Simulation summary

## gas-phase elimination of the OH⁻ anion from WF2(OH)⁻ to leave WF2
ωB97M-V//ωB97X-D3(BJ) results
remark: not checked against measurements; a ground state's spin is unsure
energy of dissociation at 0 K: 3.55 eV

## dissociation of Al(PH3)⁺ into Al and PH3⁺ in the gas phase
ωB97M-V//ωB97X-D3(BJ) results
remark: not checked against measurements
energy of dissociation at 0 K: 4.91 eV

## gas-phase dissociation CoMe(CO)2⁻ → Co(CO)2 + CH3⁻
ωB97M-V//ωB97X-D3(BJ) results
remark: not checked against measurements; the double hybrid and the other functionals disagree; unsure, as CCSD(T) disagrees; spin-contaminated
energy of dissociation at 0 K: 3.00 eV

## gas-phase dissociation ZrCl4(NHMe2)⁻ → ZrCl3(NHMe2)⁻ + Cl
ωB97M-V//ωB97X-D3(BJ) results
remark: not checked against measurements; a ground state's spin is unsure; spin-contaminated
energy of dissociation at 0 K: 5.24 eV

## gas-phase dissociation Se(NH2)(OiPr)⁺ → Se(NH2)⁺ + OiPr
ωB97M-V//ωB97X-D3(BJ) results
remark: not checked against measurements; spin-contaminated; the ion is at best metastable
energy of dissociation at 0 K: 2.85 eV

## the gas-phase dissociation SiFBr2I⁺ → SiBr2I + F⁺
ωB97M-V//ωB97X-D3(BJ) results
remark: not checked against measurements
energy of dissociation at 0 K: 13.90 eV

## breakup of the free diatomic anion AsI⁻ into As⁻ and a neutral iodine atom
ωB97M-V//ωB97X-D3(BJ) results
remark: not checked against measurements
energy of dissociation at 0 K: 2.73 eV

## dissociation of WO2F⁻ into WOF⁻ and O in the gas phase
ωB97M-V//ωB97X-D3(BJ) results
remark: not checked against measurements; a ground state's spin is unsure
energy of dissociation at 0 K: 7.71 eV

## dissociation of SeBr3⁻ into SeBr2⁻ and Br in the gas phase
ωB97M-V//ωB97X-D3(BJ) results
remark: not checked against measurements
energy of dissociation at 0 K: 2.03 eV

## dissociation of AlH2I⁻ into AlH2⁻ and I in the gas phase
ωB97M-V//ωB97X-D3(BJ) results
remark: not checked against measurements
energy of dissociation at 0 K: 3.28 eV

## gas-phase dissociation InMe2(NMe2)⁻ → InMe(NMe2) + CH3⁻
ωB97M-V//ωB97X-D3(BJ) results
remark: not checked against measurements
energy of dissociation at 0 K: 3.02 eV

## gas-phase dissociation SnF4(SMe2)⁻ → SnF4⁻ + Me2S
ωB97M-V//ωB97X-D3(BJ) results
remark: not checked against measurements
energy of dissociation at 0 K: 0.32 eV